Simulation summary

Li7AuN2 (Cmmm), Si substituting for N, 1 in 12 by LC-ωPBE (remark: doubtful: the moment doesn't fit the electron count, so bands are partly filled on this k-mesh) -> theoretical gap between filled and empty levels 0.000 eV, net spin moment of the cell 0.750 μB, largest spin moment on one atom 0.115 μB